Computed values

[DFT-r2SCAN] ordered Ba3.5Ca0.5IrO6 (R32), (10-11) surface, Ba-terminated, with O beneath, from the bulk band edges (remark: The ionisation energy lies outside the usual range, so it may be wrong): ionization potential (IP) = 2.87 eV
[DFT-HSE06] AgMg2GaSe4 (I-42m), (110) surface, AgGaSe2-terminated, with Se beneath, from the bulk band edges: ionization potential (IP) = 6.57 eV
[DFT-HSE06] BiMgO3 (P21/c), (010) surface, ending in O over 2 O, from the bulk band edges: ionization potential (IP) = 6.33 eV
[DFT-HSE06] Mg2CdZnS4 (I-42m), (110) surface, ending in S over 2 Mg, from the bulk band edges: ionization potential (IP) = 6.77 eV
[DFT-r2SCAN] InSb(P2O7)2 (Pna2_1), (100) surface, O-terminated, with O, a half layer of O and O beneath, from the bulk band edges: ionization potential (IP) = 9.80 eV
[DFT-r2SCAN] Ag2PdP2O7 (C2/c), (20-1) surface, terminated by a half layer of PdO2, with O beneath, from the bulk band edges: ionization potential (IP) = 7.07 eV
[DFT-r2SCAN] RhSbO4 (I4_1md), (110) surface, terminated by 2 O, with RhSb beneath, from the bulk band edges: ionization potential (IP) = 6.43 eV
[DFT-r2SCAN] MgZrNi2Bi2 (I-42d), (101) surface, MgBi-terminated, with Ni beneath, from the bulk band edges: ionization potential (IP) = 3.97 eV
[DFT-r2SCAN] AuGaO2 (R-3m), (01-12) surface, O-terminated, with AuGa beneath, from the bulk band edges: ionization potential (IP) = 5.05 eV
[r²SCAN+rVV10] PaCl5 (C2/c), (001) surface, Cl-terminated, with Cl and PaCl beneath, from the bulk band edges: ionization potential (IP) = 8.74 eV
[r²SCAN+rVV10] Ag2CdGeTe3Se (Cm), (010) surface, AgTe-terminated, with AgTe beneath, from the bulk band edges: ionization potential (IP) = 5.43 eV
[DFT-HSE06] MgV4O8 (C2), (001) surface, V2O2-terminated, with O beneath, from the bulk band edges: ionization potential (IP) = 5.21 eV
[DFT-r2SCAN] Bi2Pt2O7 (Fd-3m), (111) surface, terminated by 3 O, with O beneath, from the bulk band edges: ionization potential (IP) = 5.88 eV
[DFT-HSE06] C14H26Cu2N4O10 (P-1), (11-1) surface, terminated by H (out of HO), with O (out of HO) and H2O beneath, from the bulk band edges: ionization potential (IP) = 6.38 eV
[DFT-HSE06] Ca2Si5N8 (Cc), (110) surface, terminated by SiN (out of SiN2), with N beneath, from the bulk band edges: ionization potential (IP) = 6.03 eV
[r²SCAN+rVV10] C6H6CuN8O4 (P21/c), (10-2) surface, ending in half a plane of H over half a plane of H and CH, from the bulk band edges: ionization potential (IP) = 5.86 eV
[DFT-r2SCAN] ordered Ba0.75Sr0.25F2 (I4/mmm), (110) surface, BaSrF4-terminated, with Ba2F4 beneath, from the bulk band edges: ionization potential (IP) = 7.35 eV
[DFT-r2SCAN] YCuOSe (P4/nmm), (102) surface, CuO-terminated, with Se beneath, from the bulk band edges: ionization potential (IP) = 4.34 eV
[DFT-HSE06] NiInGaF6 (P312), (11-20) surface, F-terminated, with F and F beneath, from the bulk band edges: ionization potential (IP) = 7.01 eV
[DFT-HSE06] Zn2MnTe3 (Cc), (010) surface, ending in Zn2Te2 over ZnMnTe2, from the bulk band edges: ionization potential (IP) = 5.86 eV
[DFT-HSE06] C5H6N3NaO7 (P2_1/m), (100) surface, terminated by 2 H, with H2O4 beneath, from the bulk band edges: ionization potential (IP) = 6.77 eV
[DFT-HSE06] Bi2AsS2 (C2/m), (20-3) surface, S-terminated, with S and As beneath, from the bulk band edges: ionization potential (IP) = 5.30 eV
[r²SCAN+rVV10] AgCu3In4Te8 (P1), (102) surface, Te-terminated, with Cu2In2Te2 beneath, from the bulk band edges: ionization potential (IP) = 4.89 eV
[DFT-r2SCAN] SrCu2S2 (Pnma), (210) surface, Cu-terminated, with Cu and Sr beneath, from the bulk band edges: ionization potential (IP) = 3.96 eV
[DFT-HSE06] AgBO2 (Cc), (010) surface, Ag-terminated, with O beneath, from the bulk band edges: ionization potential (IP) = 5.57 eV
[DFT-HSE06] DyFeO3 (Pnma), (001) surface, ending in O over 2 O and Dy, from the bulk band edges (remark: 4f levels left out): ionization potential (IP) = 6.03 eV
[DFT-HSE06] Ca2O(SO4) (C2/m), (20-1) surface, terminated by 2 O, with S beneath, from the bulk band edges: ionization potential (IP) = 5.52 eV
[DFT-HSE06] β-Cu2V2O7, (001) surface, Cu-terminated, with O beneath, from the bulk band edges: ionization potential (IP) = 8.08 eV
[r²SCAN+U] calcite-type FeBO3 (R-3c), (01-12) surface, terminated by a half layer of BO, with O beneath, from the bulk band edges: ionization potential (IP) = 8.26 eV
[r²SCAN+rVV10] C6H6CdN8O4 (C2/c), (001) surface, terminated by O (out of CO2N2), with CON2 (out of CO2N2), H, CNH, NH, CdC2, NH, CNH, H and CO2N2 beneath, from the bulk band edges: ionization potential (IP) = 7.77 eV
[DFT-r2SCAN] CaSiP2 (I-42d), (101) surface, terminated by a half layer of P, with Ca beneath, from the bulk band edges: ionization potential (IP) = 4.22 eV
[DFT-r2SCAN] pyroxene-type BiGaO3, (012) surface, terminated by 2 O, with BiGa beneath, from the bulk band edges: ionization potential (IP) = 6.49 eV